{"formula": "orthorhombic potassium calcium fluoride", "sg": "Pnma", "xc": "r2SCAN meta-GGA", "bulk modulus K [GPa]": 53}
{"formula": "OsBeSi", "sg": "I4mm", "xc": "r2SCAN meta-GGA", "modulus of elasticity in shear [GPa]": 208, "E-modulus [GPa]": 491}